Q: What does vdW-DF3-opt2 give for tetragonal MgCd2HgS4 (I-42m) (+1.6% uniaxial strain along [100])?
A: The mean atomic volume is 24.8 Å³ per atom.

Task: estimate the MACE-MPA-0 (machine-learned potential) result for orthorhombic Cu2NiSiSe4 (Pmn21).
Answer: mean atomic volume 20.7 Å³ per atom